Computed values

- ordered Na₀.₈Li₀.₂Br [C2/m, #12]: r2SCAN+rVV10 shifted to the HSE06 gap direct absorption onset at α = 1 μm⁻¹ 5.59 eV, theoretical optical absorption onset relative to Eg 0.01 eV, direct absorption onset at α = 10 μm⁻¹ 6.32 eV, absorption coefficient at 589 nm from direct transitions 0.00 per μm, ideal solar cell efficiency for a 0.5 μm thick absorber with direct absorption only 0.0 %
- potassium calcium mercury chloride K₂CaHgCl₆ [R3, #146]: r2SCAN+rVV10 shifted to the HSE06 gap direct absorption onset at α = 1 μm⁻¹ 4.47 eV, theoretical optical absorption onset relative to Eg 0.27 eV, direct absorption onset at α = 10 μm⁻¹ 4.95 eV, absorption coefficient at 589 nm from direct transitions 0.00 per μm, ideal solar cell efficiency for a 0.5 μm thick absorber with direct absorption only 0.0 %
- KHo(SO₄)₂·H₂O [P2₁/c, #14]: r2SCAN shifted to the HSE06 gap (remark: 4f levels left out) direct absorption onset at α = 1 μm⁻¹ 7.91 eV, theoretical optical absorption onset relative to Eg 0.28 eV, direct absorption onset at α = 10 μm⁻¹ 8.69 eV, absorption coefficient at 589 nm from direct transitions 0.00 per μm, ideal solar cell efficiency for a 0.5 μm thick absorber with direct absorption only 0.0 %
- cerium hafnium titanium oxide CeHfTi₂O₈ [I4̄, #82]: r2SCAN shifted to the HSE06 gap direct absorption onset at α = 1 μm⁻¹ 3.57 eV, theoretical optical absorption onset relative to Eg 0.06 eV, direct absorption onset at α = 10 μm⁻¹ 3.68 eV, absorption coefficient at 589 nm from direct transitions 0.00 per μm, ideal solar cell efficiency for a 0.5 μm thick absorber with direct absorption only 1.0 %
- RbPCl₄ [C2/m, #12]: r2SCAN+rVV10 shifted to the HSE06 gap direct absorption onset at α = 1 μm⁻¹ 4.55 eV, theoretical optical absorption onset relative to Eg 0.13 eV, direct absorption onset at α = 10 μm⁻¹ 4.79 eV, absorption coefficient at 589 nm from direct transitions 0.00 per μm, ideal solar cell efficiency for a 0.5 μm thick absorber with direct absorption only 0.0 %
- potassium iridium beryllium hydride KIrBeH₆ [P312, #149]: r2SCAN shifted to the HSE06 gap direct absorption onset at α = 1 μm⁻¹ 4.31 eV, theoretical optical absorption onset relative to Eg 0.87 eV, direct absorption onset at α = 10 μm⁻¹ 4.84 eV, absorption coefficient at 589 nm from direct transitions 0.00 per μm, ideal solar cell efficiency for a 0.5 μm thick absorber with direct absorption only 0.0 %
- α-LiUO2(PO4) [P-1]: r2SCAN shifted to the HSE06 gap direct absorption onset at α = 1 μm⁻¹ 4.48 eV, theoretical optical absorption onset relative to Eg 0.15 eV, direct absorption onset at α = 10 μm⁻¹ 4.70 eV, absorption coefficient at 589 nm from direct transitions 0.00 per μm, ideal solar cell efficiency for a 0.5 μm thick absorber with direct absorption only 0.0 %
- strontium gallium uranium oxide SrGaUO₅ [C2/c, #15]: r2SCAN+U shifted to the HSE06 gap direct absorption onset at α = 1 μm⁻¹ 5.45 eV, theoretical optical absorption onset relative to Eg 1.51 eV, direct absorption onset at α = 10 μm⁻¹ 5.66 eV, absorption coefficient at 589 nm from direct transitions 0.00 per μm, ideal solar cell efficiency for a 0.5 μm thick absorber with direct absorption only 0.0 %
- CdIBr [P3m1, #156]: r2SCAN shifted to the HSE06 gap+SOC direct absorption onset at α = 1 μm⁻¹ 3.28 eV, theoretical optical absorption onset relative to Eg 0.43 eV, direct absorption onset at α = 10 μm⁻¹ 3.94 eV, absorption coefficient at 589 nm from direct transitions 0.00 per μm, ideal solar cell efficiency for a 0.5 μm thick absorber with direct absorption only 3.2 %
- LuInB₂O₆ [R3̄, #148]: r2SCAN shifted to the HSE06 gap direct absorption onset at α = 1 μm⁻¹ 6.17 eV, theoretical optical absorption onset relative to Eg 0.47 eV, direct absorption onset at α = 10 μm⁻¹ 7.18 eV, absorption coefficient at 589 nm from direct transitions 0.00 per μm, ideal solar cell efficiency for a 0.5 μm thick absorber with direct absorption only 0.0 %
- C₁₅H₁₂N₂O₂ [P2₁, #4]: r2SCAN+rVV10 shifted to the HSE06 gap direct absorption onset at α = 1 μm⁻¹ 3.66 eV, theoretical optical absorption onset relative to Eg 0.13 eV, direct absorption onset at α = 10 μm⁻¹ 3.66 eV, absorption coefficient at 589 nm from direct transitions 0.00 per μm, ideal solar cell efficiency for a 0.5 μm thick absorber with direct absorption only 0.7 %
- Na3Fe2(PO4)3 [C2/c]: r2SCAN+U shifted to the HSE06 gap direct absorption onset at α = 1 μm⁻¹ 4.05 eV, theoretical optical absorption onset relative to Eg 0.13 eV, direct absorption onset at α = 10 μm⁻¹ 4.20 eV, absorption coefficient at 589 nm from direct transitions 0.00 per μm, ideal solar cell efficiency for a 0.5 μm thick absorber with direct absorption only 0.0 %